First-principles data

Crystal, Space group, Case, lab value, Theory, Remark, Vacuum work function [eV]
TaMoC₂(112̄0) surface, "P6̄m2, hexagonal", 4.4 Å film, -, DFT-r2SCAN, -, 4.2
CdGeSe₃, "R3m, rhombohedral", "freestanding sheet, 1 layer", -, DFT-PBE, doubtful, 6.1
LaPd₂Sb₂(100) surface, "P4/nmm, tetragonal", 7.0 Å film, -, DFT-r2SCAN, -, 4.1
Y₂Sc₃N₅(100) surface, "C2/m, monoclinic", 4.8 Å film, -, DFT-PBE, -, 3.7
marcasite-type FeP2, Pnnm, "(010) surface, 8.5 Å film", -, r2SCAN+rVV10, doubtful, 5.4
C40 chromium disilicide(0001) surface, "P6₂22, hexagonal", 4.2 Å film, "CrSi2 (C40, P6222): work function 3.9 eV", DFT-HSE06, doubtful, 4.7
ordered W₀.₆Mo₀.₄(001) surface, "C2/m, monoclinic", 14.9 Å film, -, DFT-PBEsol, -, 3.9
TiNbO₄(010) surface, "Cmmm, orthorhombic", 3.4 Å film, -, DFT-PBEsol, -, 5.3
CuAl₂SiN₄(112̄0) surface, "P6̄m2, hexagonal", 4.7 Å film, -, DFT-PBE, -, 4.9
SrHf₅(110) surface, "P2/m, monoclinic", 5.6 Å film, -, DFT-r2SCAN, -, 2.6
Pd2GeSi, Pmn21, "(100) surface, 7.0 Å film", -, DFT-PBE, -, 4.4
CuAl₇(110) surface, "Pmmm, orthorhombic", 6.8 Å film, -, DFT-PBEsol, -, 4.0
Ti₂CN(010) surface, "Pmmn, orthorhombic", 6.4 Å film, -, DFT-PBEsol, -, 3.5
Ti₂CoNiSi₂(100) surface, "Pmn2₁, orthorhombic", 7.3 Å film, -, DFT-PBE, -, 4.4
ZrTi₂(101̄0) surface, "P6/mmm, hexagonal", 8.1 Å film, -, DFT-PBE, -, 3.5
IrPt, Pmmn, "(010) surface, 11.6 Å film", -, DFT-PBE, -, 5.6